Computed values

formula, symmetry, system, theory, remark, result
monoclinic Hf8C3N2, C2/m, -, TM, -, density of states within about 0.4 eV of the Fermi level 0.387 states/eV per atom
Mg3Y2, P4/mmm, -, HISS, -, density of states within about 0.4 eV of the Fermi level 0.618 states/eV per atom
tetragonal Ti5Au2Al, I4/mmm, -, HSE06 hybrid DFT, -, density of states within about 0.4 eV of the Fermi level 0.652 states/eV per atom
rhombohedral CaNi4O8, R-3m, -, r2SCAN meta-GGA, -, density of states within about 0.4 eV of the Fermi level 0.373 states/eV per atom; spin polarisation near the Fermi level 19.71 %; largest spin moment on one atom 1.613 μB
monoclinic Al4Ta2C5, C2/m, "neutral carbon vacancy (next to 3 Al and 3 Ta), 33-atom cell", HSE06 hybrid DFT, -, density of states within about 0.4 eV of the Fermi level 0.114 states/eV per atom
VPdTe4, -, "substitutional iron impurity at the vanadium site in a sheet, 1 in 6", HSE06 hybrid DFT, -, density of states within about 0.4 eV of the Fermi level 0.270 states/eV per atom; spin polarisation near the Fermi level 1.64 %; largest spin moment on one atom 1.627 μB
cubic trimanganese silicide (Mn3Si), Fm-3m, "substitutional rhodium impurity at the silicon site, 6.25% Rh", r2SCAN meta-GGA, "doubtful: the cells may be in different spin or electronic states, so their differences needn't come from the stated change", density of states within about 0.4 eV of the Fermi level 0.591 states/eV per atom; spin polarisation near the Fermi level 72.72 %; net spin moment of the cell 10.98 μB; largest spin moment on one atom 3.360 μB
orthorhombic Ca3LaGe2, Pmc21, -, HSE06 hybrid DFT, -, density of states within about 0.4 eV of the Fermi level 0.574 states/eV per atom
hexagonal Zr5Si3N, P63/mcm, -, v2-sregTM, -, density of states within about 0.4 eV of the Fermi level 0.439 states/eV per atom
monoclinic La6PSb5, C2/m, -, r2SCAN meta-GGA, -, density of states within about 0.4 eV of the Fermi level 0.125 states/eV per atom
hexagonal TaMo3Se6Te2, P-6m2, -, optB88-vdW, -, density of states within about 0.4 eV of the Fermi level 0.272 states/eV per atom
orthorhombic RhCo3Ir5, Imm2, -, DFT (PBEsol), doubtful, density of states within about 0.4 eV of the Fermi level 1.332 states/eV per atom; spin polarisation near the Fermi level -0.38 %; largest spin moment on one atom 0.842 μB; energy of mixing from RhCo8 and RhIr8 in the I4/mmm structure 23.39 meV/atom